{"formula": "Be2Ta", "sg": "Fd-3m", "case": "at 3 GPa", "xc": "r²SCAN", "lattice parameter a [angstrom]": 6.472, "density [g/cm³]": 9.752, "average distance from each atom to its closest neighbor [angstrom]": 2.420, "d_min(Be–first shell) [angstrom]": 2.288, "maximum distance from Be to its first-shell neighbors [angstrom]": 2.288, "ΔV/V [%]": -1.664, "observed": "Be2Ta (Fd-3m) at ambient pressure: density 9.79 g/cm³ (powder, pycnometry); Be2Ta (MgCu2 type, Fd-3m) at ambient pressure: a = 6.51 Å"}
{"formula": "RbBiO2", "sg": "R-3m", "xc": "MACE-MPA-0 (machine-learned potential)", "C44 [GPa]": 29.22, "polycrystalline Poisson's ratio ν (Hill average)": 0.274, "longitudinal wave speed cL in a polycrystal [km/s]": 3.967, "speed of sound (shear waves, polycrystal) [km/s]": 2.214, "ΘD (elastic) [K]": 273.6}
{"formula": "Ag2SiO3", "sg": "Cmcm", "xc": "r2SCAN+rVV10", "remark": "doubtful: it relaxed to a cell whose proportions differ from the given one's by over 8%", "orientationally averaged effective hole mass (harmonic average) [mₑ]": 1.211, "GH [GPa]": 33.81, "polycrystalline Young's modulus (Hill) [GPa]": 89.93}
{"formula": "VNbAs2Cl2", "sg": "P2/m", "xc": "r²SCAN", "magnetic moment [μB per atom]": 0.0}
{"formula": "stage-1 RbC8", "xc": "PET-OMAD-S (machine-learned potential)", "ΔHf [eV per atom]": -0.1, "observed": "formation enthalpy -48.5 kJ/mol (from graphite and excess metal)"}
{"formula": "Cr6Cu2CN", "sg": "Fm-3m", "case": "+3.6% biaxial strain in the (111) plane, other dimensions held", "xc": "r²SCAN", "density of states within about 0.2 eV of the Fermi energy [states/eV per atom]": 1.347, "energy relative to the unstrained structure [meV/atom]": 43.86, "average of the two in-plane principal stresses (tension taken as positive) [GPa]": 16.68}
{"formula": "CdBr2", "case": "two-dimensional crystal", "xc": "r²SCAN", "conduction-band effective mass [mₑ]": 0.48}
{"formula": "KLaZr2O6", "sg": "I-42m", "case": "+0.8% biaxial strain in the (001) plane", "xc": "PBE", "orientationally averaged effective hole mass (harmonic average) [mₑ]": 1.373, "energy relative to the unstrained structure [meV/atom]": 1.308, "average of the two in-plane principal stresses (tension taken as positive) [GPa]": 2.075}
{"formula": "TaW2MoS8", "sg": "P-6m2", "xc": "rVV10", "density of states within about 0.4 eV of the Fermi energy [states/eV per atom]": 0.175}
{"formula": "WRuN", "sg": "P4/nmm", "xc": "vdW-DF-cx", "computed bandgap energy [eV]": 0.0}
{"formula": "Sn2CGe", "sg": "R3m", "xc": "SevenNet-0 (machine-learned potential)", "remark": "doubtful: it relaxed to a cell whose proportions differ from the given one's by over 8%", "GH [GPa]": 17.26, "polycrystalline Young's modulus (Hill) [GPa]": 47.75, "C11 [GPa]": 89.06, "C12 [GPa]": 47.23, "C13 [GPa]": 62.43, "C33 [GPa]": 97.39}
{"formula": "KAu3S2", "sg": "C2/m", "xc": "PBE", "computed bandgap energy [eV]": 1.2}
{"formula": "cubic perovskite SrCoO3", "sg": "Pm-3m", "case": "+1% biaxial strain in the (001) plane, other dimensions held", "xc": "PET-OMat-S (machine-learned potential)", "energy relative to the unstrained structure [meV/atom]": 1.724, "average of the two in-plane principal stresses (tension taken as positive) [GPa]": 2.294}
{"formula": "SnSi7", "sg": "P3m1", "case": "+3.6% uniaxial strain along [0001]", "xc": "GFN1-xTB (tight binding)", "density of states within about 0.2 eV of the Fermi energy [states/eV per atom]": 0.187, "energy relative to the unstrained structure [meV/atom]": 12.78, "stress along the uniaxial loading direction (positive for tension) [GPa]": 4.545}
{"formula": "IrCo2Ni", "sg": "P3m1", "case": "+1% uniaxial strain along [1-100]", "xc": "PET-OMat-S (machine-learned potential)", "energy relative to the unstrained structure [meV/atom]": 1.140, "stress along the uniaxial loading direction (positive for tension) [GPa]": 2.993}
{"formula": "ZnSiN2", "sg": "P-6m2", "xc": "r2SCAN+D3(BJ)", "V/N [A^3/atom]": 11}
{"formula": "CsRbSnF6", "sg": "P3m1", "case": "+2% biaxial strain in the (10-10) plane, other dimensions held", "xc": "LDA", "energy relative to the unstrained structure [meV/atom]": 3.763, "average of the two in-plane principal stresses (tension taken as positive) [GPa]": 1.776}
{"formula": "Ta3SbSe10", "sg": "P4mm", "xc": "HSE06", "computed bandgap energy [eV]": 0.0}
{"formula": "AsNbS4", "sg": "I-4", "xc": "PBEsol", "computed direct band gap [eV]": 0.494}
{"formula": "InTeI", "case": "sheet, +3% uniaxial strain along a shortest lattice vector, other dimensions held", "xc": "HSE06@PBE", "EA [eV]": 4.2}
{"formula": "Hf2CSi", "sg": "R-3m", "case": "+3.38% shear strain between [11-20] and [0001]", "xc": "PET-OMAD-S (machine-learned potential)", "energy relative to the unstrained structure [meV/atom]": 4.471, "stress in shear [GPa]": 2.791}
{"formula": "ZrSiC2", "sg": "R3m", "case": "+4.5% biaxial strain in the (0001) plane", "xc": "PBE0", "computed bandgap energy [eV]": 2.7}
{"formula": "HfZr3S8", "sg": "P1", "case": "-1.6% uniaxial strain along [100]", "xc": "PBE", "conduction-band effective mass [mₑ]": 0.64}
{"formula": "ZrSi3Ge4", "sg": "Pmm2", "xc": "r²SCAN", "ΔHf [eV per atom]": 0.2}